Computed values

YBi2FeO6 [R3], on the lattice of LaBi2FeO6 / PBE0 / theoretical band gap: 4.07 eV
CuInCl₄ [No. 10] / PBE+D3(BJ) (remark: doubtful) / lattice constant a: 5.793 Å